We ran RPBE on the B-decorated Σ3(112)/[11̄0] STGB in fcc-Ir (solute coverage 1.38 atoms/nm²) (remark: the same calculation in r2SCAN missed its lab check) and found that its min. E_seg, E(most stable segregation site) − E(most stable site in bulk Ir) is -1.45 eV.